1. amorphous phase of In-Ga-Zn-O with 4:2:3 cation stoichiometry, O atom (bonded to 2 In and 2 Zn; 2.21 Å from the defect) at interstitial H (charge -1; as a hydroxyl; nearest metals Zn at 2.3 Å, Zn at 2.5 Å, Zn at 2.7 Å, In at 2.7 Å and In at 2.8 Å): LAK on r2SCAN geometries (remark: such values missed their lab check; a learned potential made the glass; it may ionize in a larger cell; metals trap two of the electrons, and in HSE06 such forms are almost never as stable as charge +1) nuclear quadrupole coupling constant C_Q of ¹⁷O 2.95 MHz
2. amorphous In-Ga-Zn oxide (In:Ga:Zn = 1:3:6), O atom (bonded to 1 In, 1 Ga and 1 Zn; to 1 In, 1 Ga and 2 Zn without the defect; 3.86 Å from the defect) at interstitial H (charge +1; as a hydroxyl; nearest metals Zn at 2.4 Å, Zn at 2.5 Å, Zn at 2.6 Å, Zn at 2.8 Å and Zn at 2.9 Å): r2SCAN (remark: such values missed their lab check; a learned potential made the glass; includes a lasting rearrangement of the glass) nuclear quadrupole coupling constant C_Q of ¹⁷O 3.10 MHz, η (EFG) 0.73
3. amorphous InGaZnO$_4$ cooled from the melt at 3 K/ps, O atom (bonded to 2 In and 1 Zn; to 2 In and 2 Zn without the defect; 3.19 Å from the defect) at an O vacancy (charge +2; the missing O was bonded to 1 In, 1 Ga and 1 Zn; nearest metals Ga at 2.2 Å, In at 2.3 Å, Zn at 2.3 Å, Zn at 2.7 Å and Zn at 3.2 Å): HSE06 on r2SCAN geometries (remark: such values missed their lab check; a learned potential made the glass) nuclear quadrupole coupling constant C_Q of ¹⁷O 4.58 MHz
4. non-crystalline In-Zn oxide of metal composition In:Zn = 1:2, O atom (bonded to 2 In and 2 Zn; 2.85 Å from the defect) at an O vacancy holding one H (charge -1; as H on metal; the missing O was bonded to 1 In and 2 Zn; nearest metals Zn at 1.8 Å, Zn at 2.0 Å, In at 2.2 Å, In at 3.2 Å and Zn at 3.3 Å): r2SCAN (remark: such values missed their lab check; a learned potential made the glass; it may ionize in a larger cell; metals trap two of the electrons, and in HSE06 such forms are almost never as stable as charge +1) nuclear quadrupole coupling constant C_Q of ¹⁷O -4.00 MHz, η (EFG) 0.82
5. amorphous phase of In-Ga-Zn-O with 3:1:2 cation stoichiometry, O atom (bonded to 3 In; 3.12 Å from the defect) at an O vacancy holding one H (charge +1; as H on metal; the missing O was bonded to 3 In and 1 Zn; nearest metals Zn at 2.0 Å, In at 2.2 Å, In at 2.5 Å, In at 2.5 Å and In at 3.6 Å): HSE06 on r2SCAN geometries (remark: such values missed their lab check; a learned potential made the glass) nuclear quadrupole coupling constant C_Q of ¹⁷O 5.80 MHz
6. amorphous In-Ga-Zn oxide (In:Ga:Zn = 1:1:2), O atom (bonded to 1 In, 2 Ga and 1 Zn at 1.87 to 2.22 Å), defect-free, quenched sample 3: LAK on r2SCAN geometries (remark: such values missed their lab check; a learned potential made the glass; the sign means little, as η is near 1) nuclear quadrupole coupling constant C_Q of ¹⁷O -2.11 MHz
7. amorphous phase of In-Ga-Zn-O with 1:3:2 cation stoichiometry, O atom (bonded to 1 Ga and 3 Zn at 1.82 to 2.02 Å), melt-quench model no. 2, without defects: r2SCAN (remark: such values missed their lab check; a learned potential made the glass) nuclear quadrupole coupling constant C_Q of ¹⁷O -2.84 MHz, η (EFG) 0.30
8. amorphous phase of In-Ga-Zn-O with 5:1:3 cation stoichiometry, O atom (bonded to 1 Ga and 3 Zn; to 1 Ga and 2 Zn without the defect; 2.38 Å from the defect) at interstitial H (charge -1; as H on metal; nearest metals Zn at 1.7 Å, Ga at 1.7 Å, Zn at 2.8 Å, Zn at 2.9 Å and Ga at 3.1 Å): HSE06 on r2SCAN geometries (remark: such values missed their lab check; a learned potential made the glass; usually not the lowest form at this charge; includes a lasting rearrangement of the glass; the sign means little, as η is near 1) nuclear quadrupole coupling constant C_Q of ¹⁷O 1.70 MHz